Calculated properties

We ran PBEsol on HSE06 geometries on a Fe substitutional on Ga adjacent to an As substitutional on N in wurtzite gallium nitride (charge +2, spin 5/2, about Cs symmetry, nucleus: As with 1 Fe at 2.32 Å and 3 Ga at 2.35 to 2.42 Å, part of the defect, 2.32 Å from the atom with the most spin) (remark: a state with opposed spins is lower; not HSE06's ground state; not a gapped ground state in this method) and found that its quadrupole coupling eQVzz/h of ⁷⁵As is -146 MHz and its net spin on the atom (in its Voronoi cell) is 0.165 electrons. We ran r²SCAN on HSE06 geometries on Si on Ga's site next to interstitial H in zinc-blende GaAs (F-43m) (charge +1, spin 1/2, about C3v symmetry, nucleus: As with 1 H at 1.86 Å and 3 Ga at 2.43 Å, with the most spin) (remark: this charge is never the stable one) and found that its quadrupole coupling eQVzz/h of ⁷⁵As is 98.1 MHz and its net spin on the atom (in its Voronoi cell) is 0.454 electrons.